Simulation summary

The Mo<sub>In</sub>–V<sub>In</sub> center in bixbyite In<sub>2</sub>O<sub>3</sub> (most stable configuration of each charge state) was studied in HSE06 hybrid DFT (remark: not checked against measurements), where its minimum principal component of the elastic dipole tensor for q = 0 (positive = expansive) equals -2.6 eV, its middle principal value of the elastic dipole tensor P<sub>ij</sub> at q = 0 (positive = expands the crystal) equals 1.0 eV and its elastic dipole tensor, max. principal value (q = 0, > 0 for expansion) equals 2.1 eV.
Within HSE06 hybrid DFT, S on N's site next to interstitial H in wurtzite GaN (space group P63mc) (in its lowest form at each charge) (remark: not checked against measurements) is found to have a minimum principal component of the elastic dipole tensor for q = 0 (positive = expansive) of 19.1 eV, a middle principal value of the elastic dipole tensor P<sub>ij</sub> at q = 0 (positive = expands the crystal) of 19.5 eV and an elastic dipole tensor, max. principal value (q = 0, > 0 for expansion) of 21.8 eV.
Within r2SCAN meta-GGA, the Si<sub>Al</sub>–Y<sub>Al</sub> center in wurtzite AlN (most stable configuration of each charge state) (remark: not checked against measurements) is found to have a lowest eigenvalue of the elastic dipole tensor in charge state -1, with the Fermi level at the VBM (positive for lattice expansion) of 11.8 eV, a middle of the three eigenvalues of the elastic dipole P, charge state q = -1, Fermi level pinned at the VBM, P > 0 for expansion of 18.7 eV and a highest principal component of the elastic dipole tensor, P<sub>max</sub> (charge state -1, Fermi level at the valence band maximum, positive for expansion of the host) of 26.6 eV.
Within HSE06 hybrid DFT, an interstitial vanadium atom in sinoite (Si<sub>2</sub>N<sub>2</sub>O) (minimum-energy geometry along the jump path) (remark: a rival form or path lies close; the supercell may bias an open shell's anisotropy; not checked against measurements) is found to have a lowest eigenvalue of the elastic dipole tensor in charge state +2, with the Fermi level at the VBM (positive for lattice expansion) of -12.0 eV, a middle of the three eigenvalues of the elastic dipole P, charge state q = +2, Fermi level pinned at the VBM, P > 0 for expansion of -7.0 eV and a highest principal component of the elastic dipole tensor, P<sub>max</sub> (charge state +2, Fermi level at the valence band maximum, positive for expansion of the host) of -3.6 eV.
Within DD-r2SCAN, the Ag<sub>Zn</sub>–Li<sub>Zn</sub> center in zincite (ZnO) (most stable configuration of each charge state) (remark: not checked against measurements) is found to have a minimum principal component of the elastic dipole tensor for q = 0 (positive = expansive) of 1.6 eV, a middle principal value of the elastic dipole tensor P<sub>ij</sub> at q = 0 (positive = expands the crystal) of 3.1 eV and an elastic dipole tensor, max. principal value (q = 0, > 0 for expansion) of 7.0 eV.
Within r2SCAN meta-GGA, the Ga<sub>Si</sub>–Mg<sub>Si</sub> center in 4H-SiC (most stable configuration of each charge state) (remark: the spin is unsure; not checked against measurements) is found to have a lowest eigenvalue of the elastic dipole tensor in charge state -1, with the Fermi level at the VBM (positive for lattice expansion) of 13.6 eV, a middle of the three eigenvalues of the elastic dipole P, charge state q = -1, Fermi level pinned at the VBM, P > 0 for expansion of 14.6 eV and a highest principal component of the elastic dipole tensor, P<sub>max</sub> (charge state -1, Fermi level at the valence band maximum, positive for expansion of the host) of 21.3 eV.
The Mg<sub>Zr</sub>–Ti<sub>Zr</sub> center in monoclinic ZrO<sub>2</sub> (most stable configuration of each charge state) was studied in DD-r2SCAN (remark: the pair may not be bound; the supercell may bias an open shell's anisotropy; not checked against measurements), where its lowest eigenvalue of the elastic dipole tensor in charge state -3, with the Fermi level at the VBM (positive for lattice expansion) equals -7.1 eV, its middle of the three eigenvalues of the elastic dipole P, charge state q = -3, Fermi level pinned at the VBM, P > 0 for expansion equals -3.3 eV and its highest principal component of the elastic dipole tensor, P<sub>max</sub> (charge state -3, Fermi level at the valence band maximum, positive for expansion of the host) equals 8.8 eV.
The Hf<sub>Al</sub>–Y<sub>Al</sub> center in alpha-Al<sub>2</sub>O<sub>3</sub> (most stable configuration of each charge state) was studied in r2SCAN meta-GGA (remark: not checked against measurements), where its lowest eigenvalue of the elastic dipole tensor in charge state +1, with the Fermi level at the VBM (positive for lattice expansion) equals 31.7 eV, its middle of the three eigenvalues of the elastic dipole P, charge state q = +1, Fermi level pinned at the VBM, P > 0 for expansion equals 39.8 eV and its highest principal component of the elastic dipole tensor, P<sub>max</sub> (charge state +1, Fermi level at the valence band maximum, positive for expansion of the host) equals 39.8 eV.
The C<sub>O</sub>–S<sub>O</sub> center in monoclinic HfO<sub>2</sub> (most stable configuration of each charge state) was studied in DD-r2SCAN (remark: not checked against measurements), where its lowest eigenvalue of the elastic dipole tensor in charge state -2, with the Fermi level at the VBM (positive for lattice expansion) equals 8.4 eV, its middle of the three eigenvalues of the elastic dipole P, charge state q = -2, Fermi level pinned at the VBM, P > 0 for expansion equals 20.1 eV and its highest principal component of the elastic dipole tensor, P<sub>max</sub> (charge state -2, Fermi level at the valence band maximum, positive for expansion of the host) equals 31.8 eV.
Within DD-r2SCAN, In on Ga's site next to a vacancy of O in β-Ga2O3 (space group C2/m) (in its lowest form at each charge) (remark: the pair may not be bound; not checked against measurements) is found to have a lowest eigenvalue of the elastic dipole tensor in charge state +2, with the Fermi level at the VBM (positive for lattice expansion) of 9.8 eV, a middle of the three eigenvalues of the elastic dipole P, charge state q = +2, Fermi level pinned at the VBM, P > 0 for expansion of 16.7 eV and a highest principal component of the elastic dipole tensor, P<sub>max</sub> (charge state +2, Fermi level at the valence band maximum, positive for expansion of the host) of 19.9 eV.
Within DD-r2SCAN, the Pt<sub>Si</sub>–Te<sub>Si</sub> center in Si-I (most stable configuration of each charge state) is found to have a lowest eigenvalue of the elastic dipole tensor in charge state +2, with the Fermi level at the VBM (positive for lattice expansion) of 1.5 eV, a middle of the three eigenvalues of the elastic dipole P, charge state q = +2, Fermi level pinned at the VBM, P > 0 for expansion of 1.5 eV and a highest principal component of the elastic dipole tensor, P<sub>max</sub> (charge state +2, Fermi level at the valence band maximum, positive for expansion of the host) of 18.3 eV.
Ge on La's site next to Y on La's site in hexagonal La2O3 (space group P-3m1) (in its lowest form at each charge) was studied in DD-r2SCAN (remark: not checked against measurements), where its lowest eigenvalue of the elastic dipole tensor in charge state +1, with the Fermi level at the VBM (positive for lattice expansion) equals -17.7 eV, its middle of the three eigenvalues of the elastic dipole P, charge state q = +1, Fermi level pinned at the VBM, P > 0 for expansion equals -15.2 eV and its highest principal component of the elastic dipole tensor, P<sub>max</sub> (charge state +1, Fermi level at the valence band maximum, positive for expansion of the host) equals 2.3 eV.
Ga on Si's site next to P on Si's site in α-quartz SiO2 (space group P3221) (in its lowest form at each charge) was studied in r2SCAN meta-GGA (remark: not checked against measurements), where its minimum principal component of the elastic dipole tensor for q = 0 (positive = expansive) equals -2.7 eV, its middle principal value of the elastic dipole tensor P<sub>ij</sub> at q = 0 (positive = expands the crystal) equals -0.3 eV and its elastic dipole tensor, max. principal value (q = 0, > 0 for expansion) equals 3.9 eV.
The C<sub>Si</sub>–Ge<sub>Si</sub> center in beta-Si<sub>3</sub>N<sub>4</sub> (most stable configuration of each charge state) was studied in DD-r2SCAN (remark: not checked against measurements), where its minimum principal component of the elastic dipole tensor for q = 0 (positive = expansive) equals -12.9 eV, its middle principal value of the elastic dipole tensor P<sub>ij</sub> at q = 0 (positive = expands the crystal) equals -12.5 eV and its elastic dipole tensor, max. principal value (q = 0, > 0 for expansion) equals -10.6 eV.
Within DD-r2SCAN, N on O's site next to interstitial H in rhombohedral LaAlO3 (space group R-3c) (in its lowest form at each charge) (remark: rough, as the host's stress is far from linear; the pair may not be bound; not checked against measurements) is found to have a lowest eigenvalue of the elastic dipole tensor in charge state -2, with the Fermi level at the VBM (positive for lattice expansion) of 4.5 eV, a middle of the three eigenvalues of the elastic dipole P, charge state q = -2, Fermi level pinned at the VBM, P > 0 for expansion of 15.1 eV and a highest principal component of the elastic dipole tensor, P<sub>max</sub> (charge state -2, Fermi level at the valence band maximum, positive for expansion of the host) of 19.8 eV.
Within HSE06 hybrid DFT, the point defect Zn<sub>i</sub> in cubic Y<sub>2</sub>O<sub>3</sub> (space group No. 206) (minimum-energy geometry along the jump path) (remark: not checked against measurements) is found to have a lowest eigenvalue of the elastic dipole tensor in charge state +2, with the Fermi level at the VBM (positive for lattice expansion) of 7.5 eV, a middle of the three eigenvalues of the elastic dipole P, charge state q = +2, Fermi level pinned at the VBM, P > 0 for expansion of 9.8 eV and a highest principal component of the elastic dipole tensor, P<sub>max</sub> (charge state +2, Fermi level at the valence band maximum, positive for expansion of the host) of 13.0 eV.
The P<sub>In</sub>–P<sub>In</sub> center in zinc-blende InP (most stable configuration of each charge state) was studied in HSE06 hybrid DFT, where its minimum principal component of the elastic dipole tensor for q = 0 (positive = expansive) equals -20.3 eV, its middle principal value of the elastic dipole tensor P<sub>ij</sub> at q = 0 (positive = expands the crystal) equals -11.3 eV and its elastic dipole tensor, max. principal value (q = 0, > 0 for expansion) equals -0.8 eV.
Al on C's site next to Sn on C's site in C (space group Fd-3m) (in its lowest form at each charge) was studied in r2SCAN meta-GGA, where its minimum principal component of the elastic dipole tensor for q = 0 (positive = expansive) equals 53.8 eV, its middle principal value of the elastic dipole tensor P<sub>ij</sub> at q = 0 (positive = expands the crystal) equals 74.3 eV and its elastic dipole tensor, max. principal value (q = 0, > 0 for expansion) equals 77.2 eV.
The Fe<sub>Sc</sub>–V<sub>Sc</sub> center in C-type Sc<sub>2</sub>O<sub>3</sub> (minimum-energy geometry along the jump path) was studied in HSE06 hybrid DFT (remark: a rival form or path lies close; the supercell may bias an open shell's anisotropy; not checked against measurements), where its lowest eigenvalue of the elastic dipole tensor in charge state -3, with the Fermi level at the VBM (positive for lattice expansion) equals 4.7 eV, its middle of the three eigenvalues of the elastic dipole P, charge state q = -3, Fermi level pinned at the VBM, P > 0 for expansion equals 5.8 eV and its highest principal component of the elastic dipole tensor, P<sub>max</sub> (charge state -3, Fermi level at the valence band maximum, positive for expansion of the host) equals 12.9 eV.
The Nb<sub>Sn</sub>–Zn<sub>Sn</sub> center in tetragonal rutile SnO<sub>2</sub> (most stable configuration of each charge state) was studied in HSE06 hybrid DFT (remark: the supercell may bias an open shell's anisotropy; not checked against measurements), where its lowest eigenvalue of the elastic dipole tensor in charge state +1, with the Fermi level at the VBM (positive for lattice expansion) equals -0.3 eV, its middle of the three eigenvalues of the elastic dipole P, charge state q = +1, Fermi level pinned at the VBM, P > 0 for expansion equals 0.4 eV and its highest principal component of the elastic dipole tensor, P<sub>max</sub> (charge state +1, Fermi level at the valence band maximum, positive for expansion of the host) equals 4.4 eV.